Computed values

compound	case	method	remark	common logarithm of the passage rate in s⁻¹ through one opening from gas at 1 bar and 25 °C	common logarithm of the passage rate in s⁻¹ through one opening from gas at 1 bar and 400 °C
single H$_{2}$S molecule on pristine unsupported hexagonal BL SiO$_{2}$	-	transition-state theory on rev-vdW-DF2 on r2SCAN+rVV10 geometries	not checked against measurements; rough, by a factor of ten or more; no tunnelling	-31.4	-11.6
one He atom on free-standing graphene with a 21.8° tilt boundary of pentagons and heptagons	-	transition-state theory on HSE06-D3(BJ) on r2SCAN+rVV10 geometries	not checked against measurements; rough, by a factor of ten or more; no tunnelling	-88.5	-35.6
unsupported single-layer h-BN containing one N monovacancy (V_N) with a single He atom on it	the relaxed defect's two sides differ, and one is called the upper	transition-state theory on HSE06-D3(BJ) on r2SCAN+rVV10 geometries	not checked against measurements; rough, by a factor of ten or more; no tunnelling	-55.7	-20.9
one Ne atom on free-standing monolayer h-BN with a four-atom hole (one N and its three neighbours) whose 6 rim atoms each carry one H	-	transition-state theory on HSE06-D3(BJ) on r2SCAN+rVV10 geometries	not checked against measurements; rough, by a factor of ten or more; no tunnelling	-3.6	2.0